Simulation summary

We ran DFT (PBEsol) on Pt₂CuAl₅ [Pm, no. 6] and found that its mean density of states in a window of roughly ±0.2 eV centred on E_F is 0.302 states/eV per atom. When ZrTiSi₂ [Pmmm, no. 47] (under an applied pressure of 16 GPa) is calculated with optB88-vdW, the mean density of states in a window of roughly ±0.2 eV centred on E_F is 0.465 states/eV per atom and the Fermi-surface average of v_F is 5.274 10⁵ m/s. When MoReTe₄ [P6̄m2, no. 187] (under an applied pressure of 8 GPa) is calculated with DFT-LDA, the mean density of states in a window of roughly ±0.2 eV centred on E_F is 0.552 states/eV per atom. We ran revPBE on CoNi₂Si₆ [P3̄m1, no. 164] (under biaxial strain of +1.5% in the (0001) plane) and found that its mean density of states in a window of roughly ±0.2 eV centred on E_F is 0.224 states/eV per atom and its average in-plane stress (tensile positive) is 4.495 GPa. We ran rSCAN on GeRuSe4 [Cmmm] and found that its mean density of states in a window of roughly ±0.2 eV centred on E_F is 0.749 states/eV per atom. When VCo₂Ge [Fm3̄m, no. 225] is calculated with DFT (PBEsol), the mean density of states in a window of roughly ±0.2 eV centred on E_F is 1.228 states/eV per atom, the Fermi-surface average of v_F is 1.620 10⁵ m/s, the degree of spin polarisation around E_F is 19.91 % and the largest local magnetic moment (spin contribution) is 0.974 Bohr magnetons. We ran DFT (PBEsol) on HfSnSe₄ [P4̄m2, no. 115] (under an applied pressure of 0.5 GPa) and found that its mean density of states in a window of roughly ±0.2 eV centred on E_F is 0.201 states/eV per atom. When Zn₂SSe [R3̄m, no. 166] is calculated with DFT (PBE), the mean density of states in a window of roughly ±0.2 eV centred on E_F is 0.207 states/eV per atom and the Fermi-surface average of v_F is 3.955 10⁵ m/s.